glassy InGaZnO₄, O atom (bonded to 1 In, 1 Ga and 1 Zn; 1.95 Å from the defect) at an O vacancy holding two H (charge +2; as one H on metal and a hydroxyl; the missing O was bonded to 3 In and 1 Zn; nearest metals In at 1.8 Å, Zn at 2.0 Å, In at 2.4 Å, In at 2.6 Å and Ga at 3.5 Å); r2SCAN (remark: such values missed their lab check; a learned potential made the glass; includes a lasting rearrangement of the glass); NQCC C_Q for ¹⁷O: 3.06 MHz; η (EFG): 0.64